Simulation summary

* Li9Al4 in C2/m, relaxed using the r2SCAN functional, b the shortest axis and a the longest: PBEsol + Boltzmann transport with a constant relaxation time (remark: the same calculation in r2SCAN missed its lab check on Hall coefficients for a constant mean free path; a component's sign depends on the scattering that is assumed) ordinary weak-field Hall coefficient at 295 K (negative if electron-like) (averaged over directions) -0.232 ×10⁻¹⁰ m³/C
* Rh in Fm-3m, isolated 1.1 nm thick (111) slab, 5-atomic-layer slab, ordered O adsorption on the top side at a coverage of 8 × 10¹⁴ atoms/cm², conduction along [10-1] at 300 K: PBEsol on rescaled r2SCAN geometries (remark: not checked against measurements; functionals differ widely on its moments) ballistic conductance per width (Fermi level shifted by -0.2 eV) 22.1 G₀/nm, ballistic conductance per width (Fermi level shifted by -0.1 eV) 23.3 G₀/nm, ballistic conductance per width (Fermi level shifted by +0.1 eV) 20.3 G₀/nm, ballistic conductance per width (Fermi level shifted by +0.2 eV) 19.5 G₀/nm
* gaseous Rh(CO)(PH3)⁺, cation of: carbonyl(phosphine)rhodium: ωB97M-V//ωB97X-D3(BJ) (remark: a ground state's spin is unsure) ground-state spin multiplicity 1
* InAl7N8 in Cm, Hf substitutional on In, chemically ordered alloy, elemental reservoirs (Δμi = 0 for all species): r2SCAN with HSE06 band edges (remark: not checked against measurements) formation energy with Fermi level in mid gap -3.57 eV, most stable charge with Fermi level in mid gap 1 e
* ZnO, pair made of a N substitutional on O and a Cu substitutional on Zn, charge 0, spin 1, about C1 symmetry, nucleus: O with 3 Zn at 1.97 to 1.98 Å and 1 Cu at 1.98 Å, 1.98 Å from the atom with the most spin: HSE06 isotropic ¹⁷O hyperfine coupling a -11.3 MHz, axial ¹⁷O hyperfine coupling b (A∥ = a + 2b) -5.63 MHz, quadrupole coupling eQVzz/h of ¹⁷O -0.67 MHz, field-gradient asymmetry η 0.31, net spin on the atom (in its Voronoi cell) 0.074 electrons, net s spin on the atom (in its PAW sphere) 0.003 electrons
* polar orthorhombic (Pca21) HfO2 with Zr on 75% of the cation sites, stress-free, one quasi-random Zr24Hf8O64 cell: PBEsol mean static permittivity (at fixed strain) 25.3, static permittivity along the long axis a (at fixed strain) 22.0, static permittivity along b (at fixed strain) 27.9, static permittivity along the polar axis c (at fixed strain) 26.0
* gas-phase negative ion formation via e⁻ + HfH2Cl → HfHCl⁻ + H: PBE0-D3(BJ)//ωB97X-D3(BJ) (remark: not checked against measurements) thermochemical threshold energy at 0 K 2.19 eV
* amorphous In-Ga-Zn-O (In:Ga:Zn = 3:1:2), O atom (bonded to 1 In and 2 Zn; to 2 In and 2 Zn without the defect; 2.65 Å from the defect) at an O vacancy (charge +2; the missing O was bonded to 3 In and 1 Zn; nearest metals Zn at 1.9 Å, In at 2.3 Å, In at 2.4 Å, In at 2.6 Å and In at 3.4 Å): r2SCAN (remark: not checked against measurements; a learned potential made the glass; includes a lasting rearrangement of the glass; without the cell's charged background, about 0.2 eV higher per unit of positive charge; with the core hole its sign may differ) initial-state O 1s binding-energy shift (relative to its element's mean in the defect-free film) -0.27 eV, initial-state O 1s binding-energy shift (relative to the same atom without the defect) -0.35 eV
* rutile SnO2 in P42/mnm, Na on Sn's site: r2SCAN (remark: this charge state isn't settled) Bader charge of the Na atom (defect charge +1) 0.87 e
* NiSi in Pnma, V_NiV_Si: PBEsol + transition-state theory with r2SCAN vibrations (remark: the same calculation in r2SCAN missed its lab check on diffusion in compounds; a lower path may exist) log10 of the defect's own diffusion coefficient in cm²/s at 300 °C (along c) -9.8
* Cu in Fm-3m, substitutional P (Cu site) at the 1/2⟨110⟩ dislocation of edge character, b = 1/2⟨110⟩, ξ ∥ ⟨112⟩, (111) glide plane, defect repeated periodically every 8.7 Å along the line: r2SCAN on PBEsol geometries (remark: this method missed its lab check) binding energy to the dislocation (positive if they attract) 0.29 eV
* amorphous In-Ga-Zn-O (In:Ga:Zn = 2:1:3), H atom (of a hydroxyl; nearest O at 1.019 and 1.54 Å; its O has Zn at 2.03 Å (which has 4 O), In at 2.16 Å (5 O), In at 2.41 Å (6 O)) at interstitial H (charge +1; as a hydroxyl; nearest metals Zn at 2.4 Å, Zn at 2.4 Å, In at 2.7 Å, In at 2.8 Å and In at 2.8 Å): LAK on r2SCAN geometries (remark: such values missed their lab check, which had only other elements; a learned potential made the glass) quadrupole coupling C_Q of ²H 0.147 MHz, field-gradient asymmetry η 0.08
* Sr-doped m-ZrO2 (P21/c), 3.12 cat% Sr, with 1.56% compensating O vacancies, Zr31SrO63 SQS supercell, one configuration, matched to the polar phase's (001) plane at 0% biaxial strain, own lowest-energy orientation: HSE06 on r2SCAN+rVV10 geometries (remark: not checked against measurements) highest filled level relative to the polar Pca21 film's (aligned at the anions) -0.06 eV, lowest empty level relative to the polar Pca21 film's (aligned at the anions) 0.11 eV
* surface reaction MoO2Br2(ads) + SiI3(ads) → MoO2Br(ads) + SiBrI3(ads) on Si-terminated Mo3Si(110): harmonic transition-state theory on RPBE//rev-vdW-DF2 (remark: a much lower path may exist; only an estimate, as no saddle converged) log10 of the forward rate constant in s⁻¹ (200 °C, per site at unit coverages) 3.7, log10 of the forward rate constant in s⁻¹ (300 °C, per site at unit coverages) 5.3, log10 of the forward rate constant in s⁻¹ (400 °C, per site at unit coverages) 6.4, log10 of the backward rate constant in s⁻¹ (300 °C, per site at unit coverages) 6.7
* clean TiN(100), Mo(C6H6)2 adsorbed on a full inhibitor layer of acetic acid (bound by AcOH → C2H3O2* + ½ H2; 5.6 per nm²), 1.78 nm² periodic slab model: transition-state theory on r2SCAN+rVV10 (remark: not checked against measurements; a structure isn't fully relaxed; with estimated vibrations) Arrhenius activation energy of molecular desorption (250 °C) 0.47 eV, log10 of the prefactor of molecular desorption in s⁻¹ (250 °C) 16.4, log10 of the rate constant of molecular desorption in s⁻¹ (150 °C) 10.8, log10 of the rate constant of molecular desorption in s⁻¹ (250 °C) 11.9, log10 of the rate constant of molecular desorption in s⁻¹ (350 °C) 12.6
* short-circuited NbN(111)/GaN(0001)/NbN(111) capacitor with a wurtzite film and Nb-terminated electrodes, single-domain film of 8 cation layers, rocksalt NbN strained to the film lattice: RPBE on r2SCAN+rVV10 geometries (remark: the same calculation in r2SCAN+rVV10 missed its lab check; an interface reacted; a band edge is near the Fermi level in r2SCAN+rVV10, so carriers may spill into the film; includes any change in the interface's bonding) change in the electron barrier on polarization switching (pointing away from the electrode minus toward it) 0.50 eV